Calculated properties

[r²SCAN] Ca2Pt7InP3 in I-4m2: rigidity modulus = 51 GPa, Young's modulus of elasticity = 139 GPa
[phonons at Γ and the response to a field (r2SCAN)] BeZnGe2As4 in I-4: zero-frequency dielectric constant ε(0) given to AMSET = 13.5, effective polar-mode energy Epo = 33 meV
[Boltzmann equation in r2SCAN] HfS2 in Pnma: ratio of coherence conductivity κc to total lattice thermal conductivity κL at 300 K (BTE with the r2SCAN functional) = 10.00 %, κL,max/κL,min at 300 K (r2SCAN, BTE) = 1.68, smallest principal value of the lattice thermal conductivity tensor at 300 K from the Boltzmann transport equation with r²SCAN = 1.83 W/m-K, r2SCAN Boltzmann-equation mean phonon linewidth relative to frequency at 300 K = 2.80 %, κl,avg at T = 300 K (r²SCAN) = 2.54 W/m-K
[Boltzmann equation in the hybrid HSE06, with Na's mass set to 133] NaCu3O2 in Ibam, temperature: 300, mass of: Na, mass: 133.0: off-diagonal share of the phonon thermal conductivity at 300 K in an HSE06 BTE calculation with the mass of one atomic species changed = 5.13 %, 4ph share of the total scattering rate of heat-carrying phonons at 300 K (HSE06 phonon BTE, mass substitution on one element) = 11.3 %, κL-weighted median phonon MFP at 300 K (HSE06 BTE, one element's atomic mass modified) = 20.2 nm, lattice thermal conductivity along the a axis at 300 K from the Boltzmann transport equation using HSE06, with the mass of one element altered = 3.15 W/m-K, lattice thermal conductivity along the b axis at 300 K from the Boltzmann transport equation in HSE06 with the atomic mass of one element changed = 4.96 W/m-K, lattice thermal conductivity along the c axis at 300 K (BTE, HSE06) with the atomic mass of one element altered = 4.69 W/m-K
[r²SCAN] Cu3AsSe2S2 in C2 (remark: without scattering by electrons): r2SCAN phonon thermal conductivity in the a direction at 300 K from Boltzmann transport theory = 3.55 W/m-K, κ_lat,b (300 K, BTE, r2SCAN) = 3.59 W/m-K, phonon thermal conductivity along the c axis at 300 K from r2SCAN Boltzmann transport calculations = 3.78 W/m-K, lattice contribution to the thermal conductivity at 300 K (directional average, single isotope per element, r2SCAN + BTE) = 3.63 W/m-K, r2SCAN Boltzmann-transport lattice thermal conductivity κl along the best-conducting direction at 300 K = 3.78 W/m-K
[r²SCAN] MnAuSn in F-43m, (310) surface: specific surface energy = 1.1 J/m^2
[r²SCAN] Y2Zr3Si4 in P2_1/c: ρph(300 K) along the most conductive axis = 69.97 uOhm cm
[r2SCAN+DMFT at 600 K with a fixed double counting] TbCo4Ga in Cmmm, double counting: fixed, bands: r2scan, kelvin: 600, wavelength: 5000 (remark: 4f levels left out): paramagnetic gap from the DMFT optics calculation = 0.0 eV, reflectance at a wavelength of 5000 nm from dynamical mean-field theory = 86 %, α(5000 nm) from DMFT = 33.3 per μm, ∫σ_DMFT(ω)dω/∫σ_band(ω)dω for ħω below 0.5 eV = 88 %, solar absorptance αs of a planar surface (DMFT) = 35.5 %, light transmittance τv (metal film, thickness 10 nm, DMFT) = 25 %